Computed values

Au3In (I4/mmm) was studied in r2SCAN, where its modulus of rigidity equals 17 GPa and its elastic modulus (E) equals 48 GPa.
Within r2SCAN, LuMn5Bi6 (C2/m) is found to have a maximum local magnetic moment of 4.21 μB, a saturation magnetisation μ_0M_s of 0.76 T, an absolute value of the spin polarization at EF of 51 % and an E(lowest non-FM order) − E(FM) of 50 meV per magnetic atom.
Tm2CuIn (Fm-3m) was studied in r2SCAN (remark: 4f levels left out), where its calculated VBM–CBM gap equals 0.00 eV.
Within r2SCAN+rVV10, Ac2PdTe4 (P4/mmm) is found to have a net magnetic moment μ of 0.00 Bohr magnetons per atom.
Mn3NbO8 (Cmmm) was studied in r2SCAN, where its net magnetic moment μ equals 0.00 Bohr magnetons per atom.
Within r2SCAN+rVV10, RbCrBr3 (P21/c) is found to have a net magnetic moment μ of 0.00 Bohr magnetons per atom.
brucite-type Co(OH)2 was studied in r2SCAN, where its cell volume per atom equals 8.0 Å^3/atom.
KEuTi2O6 (P4/mmm) was studied in r2SCAN, where its cell volume per atom equals 11.7 Å^3/atom.
Within r2SCAN, PaBO4 (I41/amd) is found to have a cell volume per atom of 10.9 Å^3/atom.
Within PBE, Ti2SF (P63/mmc) is found to have a net magnetic moment μ of 0.00 Bohr magnetons per atom.
Within r2SCAN, hexagonal La2O2S (P-3m1) is found to have a D_calc of 5.72 g/cm3 and an energy of cohesion of 6.76 eV per atom. In experiments on La2O2S (P-3m1), the density is 5.77 g/cm³.
LaMnAsSe (Pmmn) was studied in r2SCAN, where its net magnetic moment μ equals 0.00 Bohr magnetons per atom.
Cu2BrCl (P4/nmm) was studied in r2SCAN+rVV10, where its cell volume per atom equals 19.9 Å^3/atom.
CsWSbO6 (Ima2) was studied in r2SCAN, where its D_calc equals 6.45 g/cm3 and its energy of cohesion equals 5.25 eV per atom.
Within r2SCAN, Cs2AgSbI6 (Fm-3m) (spin-paired calculation) is found to have a formation enthalpy of -0.96 eV per atom.
Within r2SCAN, Li7Co2O7 (P-31m) is found to have a D_calc of 3.22 g/cm3, a decomposition energy (negative if stable) of 45 meV atom⁻¹, an energy of cohesion of 4.32 eV per atom and a D(EF) of 0.42 per eV per atom.